Simulation summary

Q: What does r2SCAN+U+rVV10 shifted to the HSE06 gap give for Cs2MoBrCl5 (I4mm)?
A: The theoretical onset above band gap is 1.03 eV, the onset of direct absorption at 10 per μm is 2.87 eV, the direct absorption at 589 nm is 0.024 per μm and the efficiency of an ideal solar cell 0.5 μm thick by direct absorption is 7.1 %.

Task: estimate the r²SCAN result for ZnGaAl6 (P4/mmm).
Answer: mean Bader charge (Zn) -0.62 e, mean Bader charge (Ga) -0.90 e and mean Bader charge (Al) 0.25 e